Simulation summary

| Compound | Space group | System | Method | Remark | Average nearest-neighbor distance ⟨d$_{NN}$⟩ [angstrom] | z$_{max}$ − z$_{min}$ of the slab's atomic positions [angstrom] | Minimum interatomic distance [angstrom] |
|---|---|---|---|---|---|---|---|
| YAl$_{3}$N$_{4}$ | C2/m | (100) surface, 19.8 Å thick film | DFT-PBE | - | 1.997 | 18.86 | 1.774 |
| CrNbC$_{2}$ | P$\bar{6}$m2 | (11$\bar{2}$0) surface, 5.8 Å thick film | DFT-PBE | doubtful | 1.973 | 4.446 | 1.872 |
| Lu | P63/mmc | (11-20) surface, 10.5 Å film | DFT-PBE | - | 3.340 | 8.605 | 3.337 |
| Zr$_{4}$CAs$_{4}$ | I4/mmm | (100) surface, 7.0 Å thick film | DFT-PBEsol | - | 2.456 | 5.227 | 2.089 |
| HfTiN$_{2}$ | P$\bar{3}$m1 | (10$\bar{1}$0) surface, 10.7 Å thick film | DFT-PBE | - | 2.155 | 9.246 | 2.076 |
| TaWSi$_{4}$ | Cmmm | (010) surface, 8.0 Å thick film | DFT-PBEsol | - | 2.530 | 6.388 | 2.509 |
| VReB4 | P-6m2 | (11-20) surface, 5.7 Å film | DFT-PBEsol | - | 1.835 | 4.109 | 1.644 |
| Ag$_{3}$Pd | Pm$\bar{3}$m | (111) surface, 11.8 Å thick film | DFT-PBE | - | 2.862 | 9.468 | 2.826 |
| TiTaO4 | Cmmm | (010) surface, 6.7 Å film | DFT-PBEsol | - | 1.937 | 6.250 | 1.895 |
| L12 TiCo$_{3}$ | - | (111) surface, 4.1 Å thick film | DFT-PBEsol | doubtful | 2.401 | 2.178 | 2.373 |
| WTiO$_{4}$ | I$\bar{4}$m2 | (100) surface, 7.8 Å thick film | DFT-PBEsol | - | 1.884 | 6.747 | 1.786 |
| L10 CoNi | - | (110) surface, 10.3 Å thick film | DFT-PBEsol | - | 2.388 | 8.508 | 2.365 |
| MgO | - | (001) surface, 8.4 Å thick film | DFT-PBEsol | - | 2.101 | 6.381 | 2.092 |
| dhcp Co | - | (0001) surface, 10.1 Å thick film | DFT-PBE | - | 2.447 | 8.014 | 2.435 |
| NaMoO$_{2}$ | R$\bar{3}$m | (11$\bar{2}$0) surface, 4.2 Å thick film | DFT-r2SCAN | - | 2.107 | 3.407 | 2.013 |
| K$_{3}$P | P6$_{3}$/mmc | (0001) surface, 4.9 Å thick film | DFT (LDA) | - | 3.264 | 3.363 | 3.165 |